We ran MACE-MPA-0 (machine-learned potential) on the (101) surface of Ba4AsP (space group P4/mmm) (4.4 Å film) and found that its γ_surf is 0.18 J/m².

When a (100) slab of ordered InP0.5As0.5 (space group Pmn21) (film 10.6 angstroms in thickness) is calculated with HISS (remark: doubtful: it includes the strain energy of another functional's geometry), the γ_surf is 0.68 J/m².

We ran DFT-r2SCAN on a (010) slab of CN (space group Pnnm) (film 15.8 angstroms in thickness) and found that its γ_surf is 2.26 J/m².

When the (101) surface of AgSn4 (space group P4/nbm) (8.8 Å film) is calculated with r2SCAN+SOC (remark: doubtful: it includes the strain energy of another functional's geometry), the γ_surf is 0.38 J/m².

When a (001) slab of K2Pd3Te4 (space group Fmmm) (film 13.5 angstroms in thickness) is calculated with MACE-MPA-0 (machine-learned potential), the γ_surf is 0.05 J/m².

We ran PET-OMat-S (machine-learned potential) on a (10-10) slab of Sc4RhCu2Ga (space group R-3m) (film 5.3 angstroms in thickness) and found that its γ_surf is 1.37 J/m².

We ran DFT-r2SCAN on a (010) slab of Ti2NbMo3 (space group Amm2) (film 6.5 angstroms in thickness) and found that its γ_surf is 2.62 J/m².

We ran r2SCAN+rVV10 on a (100) slab of Hf2TaSi2 (space group P4/mbm) (film 6.8 angstroms in thickness) and found that its γ_surf is 3.03 J/m².

When the (010) surface of MgCdHg3Te5 (space group Imm2) (6.9 Å film) is calculated with PET-OMAD-S (machine-learned potential), the γ_surf is 0.23 J/m².

When the (100) surface of BaSr2O3 (space group Immm) (7.4 Å film) is calculated with DFT-HSE06, the γ_surf is 0.95 J/m².

We ran DFT (LDA) on a (110) slab of TiTcCoSn (space group F-43m) (film 8.7 angstroms in thickness) (remark: doubtful: it includes the strain energy of another functional's geometry) and found that its γ_surf is 2.24 J/m².

We ran DFT-r2SCAN on a (100) slab of CaLa2ThN4 (space group I4/mmm) (film 10.2 angstroms in thickness) and found that its γ_surf is 0.69 J/m².

We ran DFT-r2SCAN on the (11-20) surface of Ti2InN (space group R3m) (9.1 Å film) and found that its γ_surf is 1.86 J/m².

We ran DFT-r2SCAN on a (100) slab of LaRhGeO (space group P4/nmm) (film 8.2 angstroms in thickness) and found that its γ_surf is 1.36 J/m².

When a (010) slab of BaCuCrTe3 (space group P21/m) (film 4.2 angstroms in thickness) is calculated with DFT-PBEsol, the γ_surf is 0.38 J/m².

When a (001) slab of YCoAl2 (space group Cmcm) (film 7.0 angstroms in thickness) is calculated with DFT-PBEsol, the γ_surf is 1.75 J/m².

When a (10-11) slab of Zr3O2 (space group R-3c) (film 6.9 angstroms in thickness) is calculated with MS-PBEl (remark: doubtful: it includes the strain energy of another functional's geometry), the γ_surf is 1.59 J/m².

We ran r2SCAN+SOC on a (110) slab of Mg3Au2Zn2 (space group Cmmm) (film 11.9 angstroms in thickness) (remark: doubtful: it includes the strain energy of another functional's geometry) and found that its γ_surf is 1.13 J/m².

When a (110) slab of MgRuCoSi (space group F-43m) (film 6.2 angstroms in thickness) is calculated with DFT-PBEsol, the γ_surf is 1.92 J/m².

When the (100) surface of SrO2 (space group Cmcm) (5.2 Å film) is calculated with HSE12 (remark: doubtful: it includes the strain energy of another functional's geometry), the γ_surf is 0.38 J/m².

When a (001) slab of AgCu3 (space group Imma) (film 7.4 angstroms in thickness) is calculated with PET-OMat-S (machine-learned potential), the γ_surf is 0.99 J/m².

We ran SOGGA on a (100) slab of CoPtPdNi (space group I-4m2) (film 3.8 angstroms in thickness) (remark: doubtful: it includes the strain energy of another functional's geometry) and found that its γ_surf is 2.41 J/m².

We ran SevenNet-l3i5 (machine-learned potential) on the (10-11) surface of Co2Pd3 (space group R-3m) (4.6 Å film) and found that its γ_surf is 1.50 J/m².

When a (001) slab of scheelite-type cesium pertechnetate (film 3.5 angstroms in thickness) is calculated with DFT-HSE06 (remark: doubtful), the γ_surf is 0.10 J/m².

We ran PET-OMAD-S (machine-learned potential) on a (100) slab of Y2ScAu (space group Imm2) (film 10.7 angstroms in thickness) and found that its γ_surf is 1.20 J/m².

When a (11-20) slab of RaCoO6At (space group P312) (film 5.2 angstroms in thickness) is calculated with DFT (LDA) (remark: doubtful: it includes the strain energy of another functional's geometry), the γ_surf is 0.64 J/m².

We ran DFT-r2SCAN on a (110) slab of gadolinium pyrogermanate (space group C2/m) (film 5.5 angstroms in thickness) (remark: doubtful: it includes the strain energy of another functional's geometry) and found that its γ_surf is 1.09 J/m².

When a (10-10) slab of AlGeO3 (space group P-31m) (film 16.8 angstroms in thickness) is calculated with MACE-MPA-0 (machine-learned potential), the γ_surf is 1.01 J/m².

We ran DFT-PBEsol on the (11-20) surface of ScHf3C2S2 (space group P3m1) (8.4 Å film) and found that its γ_surf is 2.48 J/m².

When the (001) surface of Mn5Ga6 (space group Immm) (11.8 Å film) is calculated with r2SCAN+rVV10 (remark: doubtful: it includes the strain energy of another functional's geometry), the γ_surf is 1.35 J/m².

When the (100) surface of PdCrO4 (space group Cmmm) (9.4 Å film) is calculated with DFT-PBEsol, the γ_surf is 0.98 J/m².

When a (10-10) slab of Mn5Rh (space group P-62m) (film 11.3 angstroms in thickness) is calculated with DFT-HSE06 (remark: doubtful: it includes the strain energy of another functional's geometry), the γ_surf is 2.91 J/m².